| Compound | Space group | System | Functional | Result |
|---|---|---|---|---|
| Ag4AsSe5 | I4 | - | r2SCAN meta-GGA | EFG Vzz (Ag) 1.58 ×10²¹ V/m²; asymmetry parameter η of the Ag EFG tensor 0.29; EFG Vzz (As) -2.77 ×10²¹ V/m²; asymmetry parameter η of the As EFG tensor 0.00; As NQCC (absolute value) 20.8 MHz; highest As NQR frequency 10.4 MHz |
| La3SnS2 | Immm | - | r2SCAN+rVV10 | theoretical Eg^SOC 0.00 eV |
| PrSbO4 | P21/c | - | r2SCAN meta-GGA | average electron effective mass 0.49 m0 |
| C18H20CdN6O8 | P-1 | - | r2SCAN+rVV10 | electron occupation of the 4d subshell per cadmium atom 10; VBM-referenced center of mass of the occupied Cd 4d partial DOS -6.32 eV; electron occupation of the 2p subshell per carbon atom 2.7; VBM-referenced center of mass of the occupied C 2p partial DOS -4.88 eV; electron occupation of the 2p subshell per oxygen atom 4.9; VBM-referenced center of mass of the occupied O 2p partial DOS -3.38 eV |
| CaNi2(PO4)2 | R-3 | - | r2SCAN+U | cell volume per atom 10.6 Å³ per atom |
| Na2MgMnO4 | P2/m | - | r2SCAN+U | Néel transition temperature 22 K; mean-field ordering temperature 73 K; Weiss temperature θW 60 K; bandwidth of the spin-wave dispersion 27 meV; maximum magnon velocity 1.4 km/s; lowest magnon propagation speed 0.30 km/s |
| Mg4NiBi | Immm | - | r2SCAN meta-GGA | interband imaginary permittivity ε″ at 0.5 eV 34; interband imaginary permittivity ε″ at 0.75 eV 37; interband imaginary permittivity ε″ at 1 eV 36; interband imaginary permittivity ε″ at 1.25 eV 30; interband imaginary permittivity ε″ at 1.5 eV 31; interband imaginary permittivity ε″ at 2 eV 26 |
| Ag2PbGaF8 | P2/m | - | r2SCAN meta-GGA | theoretical minimum direct band gap 0.54 eV; theoretical Eg^SOC 0.49 eV |
| HfTaZn4 | F-43m | - | r2SCAN meta-GGA | Drude plasma energy ħΩ_p 2.94 eV; rms Fermi velocity ⟨v_F²⟩^(1/2) 3.07 ×10⁵ m/s; ρ·λ 19.6 ×10⁻¹⁶ Ω m² |
| AuScSnS3 | Pnma | 119Sn nuclear gamma resonance (NGR) spectrum | r2SCAN meta-GGA | chemical isomer shift of tin relative to SnO2 or CaSnO3 3.25 mm/s; ΔEQ(Sn) -1.14 mm/s; EFG Vzz (Sn) 12.4 ×10²¹ V/m²; asymmetry parameter η of the Sn EFG tensor 0.82 |
| Sr2HfO4 | I41/acd | - | r2SCAN meta-GGA | energy separation between the two highest valence bands 0.00 eV |
| YbCuSb | P63/mmc | - | r2SCAN meta-GGA | EFG Vzz (Cu) 5.51 ×10²¹ V/m²; asymmetry parameter η of the Cu EFG tensor 0.00; Cu NQCC (absolute value) 29.3 MHz; highest Cu NQR frequency 14.7 MHz; EFG Vzz (Sb) -7.35 ×10²¹ V/m²; asymmetry parameter η of the Sb EFG tensor 0.00 |
| Ag2CrS2F | P-3m1 | - | r2SCAN meta-GGA | bulk/shear modulus ratio 5.63; longitudinal sound velocity vL 4.21 km/s; transverse sound velocity 1.59 km/s; average acoustic velocity 1.81 km/s; Debye temperature θD 212 K; minimum lattice thermal conductivity κ_min 0.64 W m-1 K-1 |
| Mn2TaSe6 | C2/m | - | r2SCAN+rVV10 | theoretical Eg^SOC 0.00 eV |
| CsRb2K2ReO6 | C2/m | - | r2SCAN meta-GGA | hole effective mass along [101] 2.4 m0; hole effective mass along [10−1] 22 m0; effective hole mass parallel to b 36 m0 |
| C16H14O2 | P21212 | - | r2SCAN+rVV10 | EFG Vzz (O) -17.7 ×10²¹ V/m²; asymmetry parameter η of the O EFG tensor 0.27; O NQCC (absolute value) 10.9 MHz; highest O NQR frequency 3.24 MHz |